First-principles data

Within PBE+D3(BJ), trigonal elemental selenium ((112̄0) in-plane biaxial strain of -1%) is found to have a wavenumber of the lowest-lying optical phonon at the Brillouin zone centre (negative if imaginary) of 127.9 cm-1.
Within r2SCAN meta-GGA, Ag₄AlCu₃ (#25) ((100) in-plane biaxial strain of +2%) is found to have a largest Ag–ligand distance in the first coordination shell of 2.892 Å and an out-of-plane strain normal to (100) of -1.963 %.